formula; system; theory; remark; activation barrier (from the adsorbed state) [eV]; transition-state energy (relative to the separated reactants) [eV]
bare RuO₂(110) slab; reaction aniline → NHPh* + H* (by N-H scission), 1.18 nm² supercell; r2SCAN+rVV10; "this method missed its lab check on barriers; r2SCAN+rVV10's magnetism here may be an artefact"; 0.38; -2.12